Computed values

[ωB97M-V//ωB97X-D3(BJ)] gaseous LuH3, name: lutetium trihydride: Lu 6s character of the added electron's orbital in the geometry-optimised anion = 26 %, Lu 5d character of the added electron's orbital in the geometry-optimised anion = 16 %, H 1s character of the added electron's orbital in the geometry-optimised anion = 12 %, contribution from outside the free atoms' occupied shells to the extra electron's orbital in the optimised anion = 46 %, rms radius of the added electron's orbital at the anion equilibrium geometry = 2.5 Å